r²SCAN run on InGaZnO4 in the amorphous phase, In atom (bonded to 6 O at 2.04 to 2.44 Å), defect-free, quenched sample 7 (remark: such values missed their lab check, which had only other elements; a learned potential made the glass) finished: ¹¹⁵In C_Q = 201 MHz, quadrupolar asymmetry = 0.18